{"formula": "BiSbTe3", "case": "2D sheet", "xc": "DFT-PBEsol", "conduction band minimum below the vacuum level [eV]": 4.55}
{"formula": "Mg5HgO6", "sg": "C2/m", "xc": "SevenNet-0 (machine-learned potential)", "modulus of rigidity (Hill average) [GPa]": 57.21, "Hill-averaged Young's modulus [GPa]": 152.2, "Poisson's ratio (Voigt–Reuss–Hill average)": 0.331, "speed of sound (longitudinal, polycrystalline) [km/s]": 6.442, "S-wave velocity of the polycrystalline material [km/s]": 3.241, "elastic Debye temperature θ_D [K]": 492.2}
{"formula": "ordered Cd0.5Hg0.5Se", "sg": "P4/mmm, No. 123", "case": "starting from the P4/mmm structure", "xc": "SevenNet-l3i5 (machine-learned potential)", "E_form [eV atom⁻¹]": -0.26}
{"formula": "La2PbHfO6", "sg": "R-3, No. 148", "xc": "DFT-PBEsol", "E_form [eV atom⁻¹]": -3.02}